When intermetallic MnCo₅ (space group Cmmm) is calculated with DFT (r2SCAN), the interband ε2 (3 eV) is 17 and the interband ε2 (5 eV) is 5.4.
When Mg₄RbAs₂P (space group P4/mmm) is calculated with hybrid DFT (HSE06), the calculated band gap is 1.84 eV.
We ran DFT (r2SCAN) on CaPd4In3 (space group P4/mmm) and found that its width of hyperbolic range is 0.00 eV and its mean interband ε2 from 800 to 2500 nm is 13.
We ran DFT (r2SCAN) on magnesium silicofluoride (MgSiF₆) (space group P3̄1c) and found that its energy of formation is -3.59 eV per atom.
When PbNiCr2O8 (space group P-3m1) is calculated with r2SCAN+U, the electron mass (in the ab plane) is 1.7 m_e and the electron mass (along c) is 30 m_e.
We ran DFT (r2SCAN) on Ti2O(PO4)2·H2O (space group P21) and found that its mean Bader basin volume (Ti) is 7.0 Å³, its mean Bader basin volume (H) is 1.9 Å³, its mean Bader basin volume (P) is 2.7 Å³ and its mean Bader basin volume (O) is 14.9 Å³.
We ran r2SCAN shifted to the HSE06 gap + spin-orbit coupling on PbMgF4 (space group Cmc21) and found that its onset of direct absorption at 1 per μm is 6.01 eV, its calculated onset above band gap is 0.11 eV, its onset of direct absorption at 10 per μm is 6.15 eV, its direct absorption at 589 nm is 0.00 per μm and its efficiency of an ideal solar cell 0.5 μm thick by direct absorption is 0.0 %.
When strontium gallium phosphide (Sr₈Ga₂P) (space group C2/m) is calculated with DFT (r2SCAN), the density is 3.03 g/cm³.